Computed values

compound, space group, case, functional, result
Fe5Co6Al, Immm, "(011) surface, ending in Fe over Co and Al and, on the other side, ending in Co over Fe, Co, Fe and Co", r2SCAN, surface energy averaged over both terminations 2.89 J m-2; mean direction-averaged surface stress (tensile positive) 2.4 N/m
FeMoV₄(001) surface, "P4/mmm, #123", "outermost layer Fe, subsurface V and, on the other side, outermost layer V, subsurface V and Mo", r2SCAN, surface energy averaged over both terminations 2.81 J m-2; mean direction-averaged surface stress (tensile positive) 1.0 N/m
NiMnLaGe₂(103) surface, "I-4m2, #119", "outermost layer Mn, subsurface Ge and, on the other side, outermost layer Ni, subsurface Ge", r2SCAN, surface energy averaged over both terminations 1.08 J m-2; mean direction-averaged surface stress (tensile positive) 0.9 N/m
CoFe₃(001) surface, "Immm, #71", "outermost layer FeCo, subsurface 2 Fe and, on the other side, outermost layer 2 Fe, subsurface FeCo", r2SCAN, surface energy averaged over both terminations 2.66 J m-2; mean direction-averaged surface stress (tensile positive) 1.9 N/m
Ga₂Mn₃Tb₃Si(11-20) surface, "P-62m, #189", "outermost layer 2 Mn, subsurface Ga₂Si and, on the other side, outermost layer Mn, subsurface 2 Tb", r2SCAN, surface energy averaged over both terminations 1.41 J m-2; mean direction-averaged surface stress (tensile positive) 0.8 N/m
Ag₂Na(111) surface, "Fd-3m, #227", "outermost layer Ag, subsurface Na and, on the other side, outermost layer Na, subsurface 3 Ag", r2SCAN, surface energy averaged over both terminations 0.69 J m-2; mean direction-averaged surface stress (tensile positive) 0.7 N/m
CdCu₂GeTe₂Se₂(010) surface, "Fmm2, #42", "outermost layer CdGeSe₂, subsurface Te and, on the other side, outermost layer Te, subsurface 2 Cu", r2SCAN+rVV10, surface energy averaged over both terminations 0.53 J m-2; mean direction-averaged surface stress (tensile positive) 1.0 N/m
CaVO3, C2/m, "(11-1) surface, ending in CaO over O and, on the other side, ending in O over V and O", r2SCAN, surface energy averaged over both terminations 1.22 J m-2; mean direction-averaged surface stress (tensile positive) -2.7 N/m
Cu₆BaAs₂(101) surface, "P4/mmm, #123", "outermost layer a half-occupied layer of As, subsurface Cu", r2SCAN, surface energy averaged over both terminations 0.99 J m-2; mean direction-averaged surface stress (tensile positive) 0.9 N/m
Heusler InNi₂Sc(111) surface, -, "outermost layer a half-occupied layer of Ni, subsurface In and, on the other side, outermost layer a half-occupied layer of Ni, subsurface Sc", r2SCAN, surface energy averaged over both terminations 1.74 J m-2; mean direction-averaged surface stress (tensile positive) 1.9 N/m
AuPd₅Ge(100) surface, "P4/mmm, #123", "outermost layer Pd₃Ge, subsurface Pd₂Au and, on the other side, outermost layer Pd₂Au, subsurface Pd₃Ge", r2SCAN, surface energy averaged over both terminations 1.43 J m-2; mean direction-averaged surface stress (tensile positive) 1.8 N/m
β-CrSr₂O₄(100) surface, -, "outermost layer O, subsurface Sr (out of SrO) and SrO and, on the other side, outermost layer O (out of SrO), subsurface Sr, SrO₂, Cr, O, O, Cr, SrO₂, O, Sr, SrO, SrO, O, Cr, O, O and CrO", r2SCAN+U, surface energy averaged over both terminations 0.92 J m-2; E_SS − E_V (filled surface states) 0.21 eV; mean direction-averaged surface stress (tensile positive) 0.3 N/m
SrAlSi, P-6m2, "(0001) surface, ending in Sr over AlSi and, on the other side, ending in AlSi over Sr", r2SCAN, surface energy averaged over both terminations 0.90 J m-2; mean direction-averaged surface stress (tensile positive) 1.1 N/m
ErSi₂(0001) surface, "P6/mmm, #191", "outermost layer Er, subsurface 2 Si and, on the other side, outermost layer 2 Si, subsurface Er", r2SCAN, surface energy averaged over both terminations 1.39 J m-2; mean direction-averaged surface stress (tensile positive) 1.9 N/m
Sc8Te3, C2/m, "(100) surface, ending in Sc over Sc and Sc and, on the other side, ending in ScTe2 over Te", r2SCAN, surface energy averaged over both terminations 1.01 J m-2; mean direction-averaged surface stress (tensile positive) 0.7 N/m
IrLiB(011) surface, "Fddd, #70", "outermost layer Ir, subsurface B and, on the other side, outermost layer Li, subsurface Ir", r2SCAN, surface energy averaged over both terminations 1.69 J m-2; mean direction-averaged surface stress (tensile positive) 1.6 N/m
Sr₂CoP₂O₈(100) surface, "P2₁/c, #14", "outermost layer SrO, subsurface O and, on the other side, outermost layer O, subsurface Sr", r2SCAN+U, surface energy averaged over both terminations 0.75 J m-2; E_SS − E_V (filled surface states) 0.19 eV; bulk CBM minus lowest unoccupied surface-state energy 0.20 eV; mean direction-averaged surface stress (tensile positive) -0.2 N/m
Ca2GaMoO6, P21/c, "(001) surface, ending in 2 O over GaMo and, on the other side, ending in Ca2O2 over 2 O", r2SCAN+U, surface energy averaged over both terminations 1.28 J m-2; E_SS − E_V (filled surface states) 0.23 eV; mean direction-averaged surface stress (tensile positive) 0.9 N/m
Ta2FeB2, P4/mbm, "(110) surface, ending in Ta over 2 Fe and, on the other side, ending in B over Ta2B2", r2SCAN, surface energy averaged over both terminations 3.58 J m-2; mean direction-averaged surface stress (tensile positive) 3.8 N/m
Y3Au3Sb4, I-43d, "(110) surface, ending in 2 Sb over YAu and, on the other side, ending in YAu over Sb", r2SCAN, surface energy averaged over both terminations 0.97 J m-2; mean direction-averaged surface stress (tensile positive) 1.1 N/m
D022 NbPd3, I4/mmm, "(101) surface, ending in Pd over Pd and Nb and, on the other side, ending in Pd over Nb", r2SCAN, surface energy averaged over both terminations 2.33 J m-2; mean direction-averaged surface stress (tensile positive) 2.5 N/m
Rb2Nb6VCl18, R-3, "(10-11) surface, ending in Cl over V and, on the other side, ending in Cl over 2 Cl", r2SCAN+U, surface energy averaged over both terminations 0.23 J m-2; mean direction-averaged surface stress (tensile positive) -0.1 N/m
Cd₂HgTe₃(101) surface, "Cc, #9", "outermost layer Cd2HgTe3, subsurface Cd2HgTe3", r2SCAN+rVV10, surface energy averaged over both terminations 0.33 J m-2; mean direction-averaged surface stress (tensile positive) 0.3 N/m
AuCuBa₂Sb₂(10-10) surface, "P-6m2, #187", "outermost layer Cu (out of CuSb), subsurface Sb (out of AuSb) and 2 Ba and, on the other side, outermost layer Au (out of AuSb), subsurface Sb (out of CuSb) and 2 Ba", r2SCAN+rVV10, surface energy averaged over both terminations 0.79 J m-2; mean direction-averaged surface stress (tensile positive) -0.3 N/m